elementary step RhCl(CO)2* → Rh(CO)2* + Cl* on B-covered Rh(111) with 23.8 preadsorbed B atoms per nm², slab cell with a surface area of 1.01 nm² | rev-vdW-DF2 (remark: the layer has a lower arrangement that the search missed; the barrier may be too high, as the path starts above the reactants' lowest state; the saddle has no imaginary mode on a rigid slab; the surface itself rearranges; the layer rearranges into a lower form than its reference) | Rh-Cl distance in the transition state (breaking bond): 3.00 Å | net Bader charge on the adsorbate in the transition state: -0.69 e | zero-point correction to the forward barrier: 0.01 eV